formula; system; functional; remark; shortest bond from adsorbate O to surface Cu [Å]
Ge(OEt)4 adsorbed on bare Cu(111); adsorbed without dissociation, 0.67/nm²; rev-vdW-DF2; at best metastable, as a reacted form is lower in r2SCAN+rVV10; 2.29